With DFT (PBEsol), we obtain for a (100)-cut slab of Mn1 P1 (with a thickness of about 8 Å) a lattice parameter a of 3.074 angstrom, a lattice constant b of 5.797 angstrom, an average nearest-neighbour interatomic distance of 2.262 angstrom and a vertical height h between the lowest and highest atoms of 7.021 angstrom.
With PBE+D3(BJ), we obtain for B incorporated on the S sublattice (B_S) in sulphotsumoite (Bi3Te2S) (with 16.7% boron) a lattice parameter a of 4.274 angstrom, a c of 23.29 angstrom, an average of the 3 shortest interatomic distances from the doping site of 2.475 angstrom and a relative change in volume per atom of -1.235 %.
With DFT (PBEsol), we obtain for Ag1 Pt4 (P-1) a lattice parameter a of 2.756 angstrom, a lattice constant b of 4.833 angstrom, a c of 6.277 angstrom, a theoretical density of 19.32 g/cm^3, an average nearest-neighbour interatomic distance of 2.747 angstrom and a mean interatomic distance between platinum and its 12 nearest neighbouring atoms of 2.781 angstrom.
Calculations on N1 Se1 Ta1 (P4/nmm) with DFT (PBEsol) yield a lattice parameter a of 3.610 angstrom, a c of 6.286 angstrom, a theoretical density of 11.11 g/cm^3, an average nearest-neighbour interatomic distance of 2.341 angstrom and a mean interatomic distance between selenium and its 13 nearest neighbouring atoms of 2.930 angstrom.
With DFT (PBE), we obtain for Te substituting for As (site 2 of 5) in Al6As5Sb (P3m1) (1 in 20) a lattice parameter a of 4.136 angstrom, a c of 20.19 angstrom, an average of the 4 shortest interatomic distances from the doping site of 2.729 angstrom and a relative change in volume per atom of 1.280 %.
With PBE+D3(BJ), we obtain for Se8 Ta1 W3 (Pmm2) a lattice parameter a of 3.314 angstrom, a lattice constant b of 12.66 angstrom and a c of 5.746 angstrom.
With DFT (PBE), we obtain for C substituting for N in Hf2N2S (P-3m1) (16.7% C) a lattice parameter a of 3.606 angstrom, a c of 6.436 angstrom, an average of the 4 shortest interatomic distances from the doping site of 2.175 angstrom and a relative change in volume per atom of 1.185 %.
Calculations on Co1 Ni1 Ru1 (P3m1) with DFT (PBE) yield a lattice parameter a of 2.591 angstrom and a c of 6.215 angstrom.
Calculations on a (110)-cut slab of Ga1 N1 (with a thickness of about 10 Å) with DFT (PBEsol) yield a lattice parameter a of 3.181 angstrom, a lattice constant b of 4.498 angstrom, an average nearest-neighbour interatomic distance of 1.904 angstrom and a vertical height h between the lowest and highest atoms of 8.017 angstrom.
With DFT (PBEsol), we obtain for Ba1 Nb3 O6 (Cm) a lattice parameter a of 7.277 angstrom, a lattice constant b of 12.16 angstrom and a c of 2.859 angstrom.
Calculations on Hf3InN4 (Pm-3m) with DFT (PBEsol) yield a lattice parameter a of 4.561 angstrom.
With r²SCAN+D3(BJ), we obtain for Mo1 S4 W1 (Cm) a lattice parameter a of 12.45 angstrom, a lattice constant b of 3.172 angstrom, a c of 5.495 angstrom, a theoretical density of 6.312 g/cm^3, an average nearest-neighbour interatomic distance of 2.400 angstrom and a lattice parameter β (conventional cell) of 98.46 degrees.